DFT results

With HSE06@PBE, we obtain for Ga4TeSe3 (P3m1) ((0001)-plane biaxial strain: -0.5%) a calculated band gap of 1.2 eV.
With SevenNet-l3i5 (machine-learned potential), we obtain for InAlN2 (P3m1) (-1% uniaxial deformation along [0001]) an energy relative to the unstrained cell of 1.018 meV/atom and a uniaxial stress, positive in tension of -2.441 GPa.
Calculations on HT-clinoenstatite MgSiO3 (ε_biax = +1% in the (010) plane, all other strains zero) with PBE yield a mean electron mass of 0.41 electron masses.
With PET-OMat-S (machine-learned potential), we obtain for HfSnO4 (P21212) a volume of 12 Å³ per atom.
Calculations on SnGe (I-4m2) ((001)-plane biaxial strain: +2.4%) with LAK yield a density of states within about 0.2 eV of the Fermi level of 0.055 states/eV per atom.
With r2SCAN, we obtain for Ba3Mn2O8 (R-3m) a net moment of 0.3 μB per atom.
Calculations on θ-Al2O3 (external pressure of 7.5 GPa) with PBEsol yield a mean electron mass of 0.38 electron masses.
With MACE-MPA-0 (machine-learned potential), we obtain for SrGaSnH (P3m1) (remark: without LO-TO splitting) a top optical phonon of 1130 cm⁻¹.
Calculations on TiNbO4 (R-3m) with MACE-MPA-0 (machine-learned potential) yield a bulk modulus of 235 GPa.
Calculations on Hf2Sn2S7Se (Cm) (+1% biaxial strain in the (001) plane) with LDA (remark: doubtful: the gap is so narrow that the bands may be crossed or inverted) yield a calculated smallest direct gap of 0.134 eV.
Calculations on HgFe2O4 (I41/amd) with r2SCAN yield a largest spin moment on one atom of 4.100 μB.
Calculations on Li2TaNbO6 (R3) with WC yield an energy of formation of -2.7 eV per atom.
With PBE, we obtain for ilmenite ZnSnO3 a volume of 12 Å³ per atom.
Calculations on Mg2FeH6 (Fm-3m) with GW (G0W0@PBE) yield a calculated band gap of 2.9 eV.
With PBE, we obtain for InGa3Al2P6 (Cm) ((100)-plane biaxial strain: +0.8%) a hole mass (harmonic mean over directions) of 0.240 m_e, an energy relative to the unstrained cell of 1.388 meV/atom and a mean in-plane stress, positive in tension of 1.322 GPa.
Calculations on MoSeTe (R3m) ((0001)-plane biaxial strain: -1%) with LDA yield a volume of 21 Å³ per atom.